DFT results

| crystal | space group | system | theory | remark | result |
|---|---|---|---|---|---|
| Sc2In2GaN5 | Immm | - | PBEsol | doubtful | directionally averaged hole effective mass (harmonic mean) 0.476 m₀ |
| Sc2In2AlGa2N7 | Cm | - | r2SCAN | doubtful | directionally averaged hole effective mass (harmonic mean) 0.930 m₀ |
| TeSe2 | C2 | 2D slab, 3-layer-thick film | rVV10 | - | directionally averaged hole effective mass (harmonic mean) 0.289 m₀ |
| CaTiIrGa | F-43m | - | HSE06 | - | directionally averaged hole effective mass (harmonic mean) 0.849 m₀; Hill shear modulus 52.38 GPa; E_Hill 139.4 GPa; c11 199.5 GPa; c12 105.5 GPa; c44 56.34 GPa |
| Ta2NbVO10 | Pm | - | PBEsol | - | directionally averaged hole effective mass (harmonic mean) 1.232 m₀ |
| InAl5PAs5 | Cm | - | TPSS | - | directionally averaged hole effective mass (harmonic mean) 0.279 m₀ |
| BaTiP2O8 | P-3 | - | r2SCAN | - | directionally averaged hole effective mass (harmonic mean) 2.845 m₀; median of the optical transition energies 9.849 eV |
| TiSn3O8 | Immm | - | revTPSS | - | directionally averaged hole effective mass (harmonic mean) 1.492 m₀ |
| BiSbSTe2 | Cm | - | rev-vdW-DF2 | - | directionally averaged hole effective mass (harmonic mean) 0.279 m₀ |
| Ca2ScSbO6 | Fm-3m | - | r2SCAN-L | doubtful | directionally averaged hole effective mass (harmonic mean) 1.219 m₀ |
| LaMnSbO6 | P312 | - | vdW-DF-cx | doubtful | directionally averaged hole effective mass (harmonic mean) 4.259 m₀ |
| SnGeN2 | Ima2 | - | r2SCAN | - | directionally averaged hole effective mass (harmonic mean) 0.585 m₀ |
| Sr4AsPClBr | P2/m | - | GLLB-SC | doubtful | directionally averaged hole effective mass (harmonic mean) 1.004 m₀ |
| Rb2Hg3Sn2S8 | P-1 | - | r2SCAN | doubtful | directionally averaged hole effective mass (harmonic mean) 1.395 m₀ |
| AgAlSiSe4 | I-4 | - | r2SCAN | - | directionally averaged hole effective mass (harmonic mean) 0.921 m₀; Hill shear modulus 20.04 GPa; E_Hill 51.20 GPa; c11 56.93 GPa; c12 22.06 GPa; c13 33.47 GPa |
| Fr2Cs2CuBr3 | Cmmm | - | HSE06 | - | directionally averaged hole effective mass (harmonic mean) 1.865 m₀; E_mix (ref. Fr4CuBr3 and Cs4CuBr3, both Cmmm) -0.121 meV atom⁻¹ |
| ThNAt | P4/nmm | - | r2SCAN+D3(BJ) | - | directionally averaged hole effective mass (harmonic mean) 0.443 m₀ |
| NaIrS2 | P-3m1 | - | LDA | - | directionally averaged hole effective mass (harmonic mean) 0.860 m₀ |
| LiLuTe2 | R-3m | - | LDA | - | directionally averaged hole effective mass (harmonic mean) 0.335 m₀ |
| PbSn2Se2Te | P3m1 | - | rev-vdW-DF2 | - | directionally averaged hole effective mass (harmonic mean) 0.342 m₀ |
| Lu2O2Se | P63/mmc | - | PBEsol | - | directionally averaged hole effective mass (harmonic mean) 0.633 m₀; Hill shear modulus 68.38 GPa; E_Hill 174.1 GPa; c11 209.6 GPa; c12 95.59 GPa |
| Hf4IrRh3As4 | P-43m | - | LDA | - | directionally averaged hole effective mass (harmonic mean) 0.219 m₀; E_mix (ref. HfRhAs and HfIrAs, both F-43m) 0.301 meV atom⁻¹ |
| InAl3As3Sb | R3m | - | PBEsol | - | directionally averaged hole effective mass (harmonic mean) 0.162 m₀; Hill shear modulus 32.42 GPa; E_Hill 82.83 GPa; c11 110.7 GPa; c12 39.63 GPa |
| Cu2TeBr6 | R-3 | 2D slab, 2-layer-thick film | rVV10 | - | directionally averaged hole effective mass (harmonic mean) 0.898 m₀ |